Calculated properties

GGA-PBE predicts that B1 ClK (001) (t_film = 6.2 Å) (remark: doubtful: it includes the strain energy of another functional's geometry) has a surface formation energy of 0.2 J/m^2. Experimentally, the (001) surface of ClK (Fm-3m) has a surface energy of 0.11 J/m² ((001) face, extrapolated to 0 K, cleavage or contact angle). HSE06@PBE predicts that neutral sulfur on the gallium site in beta-GaS (P63/mmc) (supercell of 32 atoms) has a theoretical largest gap near E_F of 1.111 eV, a theoretical electronic gap between occupied and empty levels of 0.876 eV, a net spin magnetisation per cell of 1 Bohr magnetons and a maximum local spin moment of 0.278 Bohr magnetons. In experiments on undoped GaS (P63/mmc), the band gap is 2.5 eV. LDA predicts that rock-salt AgCl (001) (t_film = 14.0 Å) has a CBM depth below vacuum of 5.2 eV. In experiments on AgCl (Fm-3m), the electron affinity is 3 eV. GGA-PBEsol gives the (110) surface of TiRuTe (F-43m) (10.7 Å film) a surface formation energy of 1.5 J/m^2.